Simulation summary

- 4H-carborundum, interstitial H atom (H_i), 4H polytype, charge 0, spin 1/2, about C3v symmetry, nucleus: Si with 4 C at 1.88 to 1.89 Å, 2.48 Å from the atom with the most spin, mean of 3 alike: DFT-HSE06 (remark: this charge is never the stable one) Voronoi spin population of the atom 0.004 electrons, atomic s spin population ρs (PAW sphere) 0.002 electrons, Np↑ − Np↓ in the atom's PAW sphere 0.002 electrons, d contribution to the site's PAW-sphere spin magnetisation -0.001 electrons
- diamond (carbon), C self-interstitial adjacent to an interstitial H atom (C_i–H_i), charge 0, spin 1/2, about Cs symmetry, nucleus: C with 4 C at 1.49 to 1.56 Å, 2.21 Å from the atom with the most spin, mean of 2 alike: r2SCAN on HSE06 geometries Voronoi spin population of the atom 0.029 electrons
- elemental silicon, substitutional In adjacent to a vacancy (InSi–VSi), charge 0, spin 1/2, about C2h symmetry, nucleus: Si with 4 Si at 2.35 to 2.36 Å, 3.91 Å from the atom with the most spin, mean of 4 alike: PBEsol on HSE06 geometries (remark: sensitive to the k-mesh) Voronoi spin population of the atom 0.018 electrons
- monoclinic HfO2 (P21/c), F on O's site next to a vacancy of O, charge 0, spin 1/2, on the O site with 4 Hf at a mean 2.20 Å and the O site with 3 Hf at a mean 2.08 Å, about C1 symmetry, nucleus: Hf with 6 O at 2.08 to 2.23 Å, 3.28 Å from the atom with the most spin: PBEsol on HSE06 geometries Voronoi spin population of the atom 0.150 electrons
- β-trisilicon tetranitride (P63/m, no. 176), Ti substituting for Si adjacent to a N-site vacancy (TiSi–VN), charge -2, spin 1/2, on the N site with 3 Si at a mean 1.74 Å, about Cs symmetry, nucleus: Si with 4 N at 1.68 to 1.75 Å, 3.29 Å from the atom with the most spin: PBEsol on HSE06 geometries Voronoi spin population of the atom 0.006 electrons
- A-type lanthanum sesquioxide, O-site vacancy adjacent to an O-site vacancy (VO–VO), charge -2, spin 1, on the O site with 6 La at a mean 2.73 Å and the O site with 4 La at a mean 2.39 Å, about Cs symmetry, nucleus: La with 5 O at 2.35 to 2.88 Å, 3.81 Å from the atom with the most spin, mean of 2 alike: DFT-HSE06 Voronoi spin population of the atom 0.170 electrons, atomic s spin population ρs (PAW sphere) 0.001 electrons, Np↑ − Np↓ in the atom's PAW sphere 0.006 electrons, d contribution to the site's PAW-sphere spin magnetisation 0.060 electrons, atomic f spin population ρf (PAW sphere) 0.008 electrons
- alpha-quartz silicon(IV) oxide (P3221, no. 154), Si-site vacancy adjacent to an interstitial H atom (V_Si–H_i), charge +1, spin 1, about C1 symmetry, nucleus: Si with 4 O at 1.61 to 1.70 Å, 3.7 Å from the atom with the most spin: DFT-HSE06 Voronoi spin population of the atom 0.000 electrons
- Si2N2O (Cmc21), O on N's site next to a vacancy of Si, charge 0, spin 1/2, about C1 symmetry, nucleus: Si with 2 O at 1.66 to 1.78 Å and 3 N at 1.81 to 1.94 Å, part of the defect, 1.93 Å from the atom with the most spin: DD-PBE0 on HSE06 geometries Voronoi spin population of the atom -0.002 electrons
- rutile tin(IV) oxide, Fe substituting for Sn (FeSn), charge +1, spin 3/2, about D2h symmetry, nucleus: Sn with 6 O at 2.05 to 2.15 Å, 3.72 Å from the atom with the most spin, mean of 4 alike: PBEsol on HSE06 geometries (remark: the ground state is unsure) Voronoi spin population of the atom 0.001 electrons
- zinc blende SiGe, Ge-site vacancy adjacent to a Si-site vacancy (VGe–VSi), an ordered alloy, charge -1, spin 1/2, about C1 symmetry, nucleus: Ge with 3 Si at 2.39 to 2.41 Å, with the most spin: r2SCAN on HSE06 geometries (remark: the ground state is unsure; sensitive to the k-mesh) Voronoi spin population of the atom 0.269 electrons
- α-Al2O3 (R-3c), Fe on Al's site, charge 0, spin 5/2, about C3 symmetry, nucleus: Al with 6 O at 1.85 to 1.98 Å, 3.47 Å from the atom with the most spin, mean of 3 alike: DFT-HSE06 Voronoi spin population of the atom 0.003 electrons, atomic s spin population ρs (PAW sphere) 0.001 electrons, Np↑ − Np↓ in the atom's PAW sphere 0.001 electrons, d contribution to the site's PAW-sphere spin magnetisation 0.001 electrons
- monoclinic zirconium(IV) oxide (P21/c, no. 14), O self-interstitial adjacent to the O self-interstitial (O_i–O_i), charge +1, spin 1/2, about C1 symmetry, nucleus: Zr with 8 O at 2.10 to 2.28 Å, 2.22 Å from the atom with the most spin: DD-PBE0 on HSE06 geometries Voronoi spin population of the atom -0.011 electrons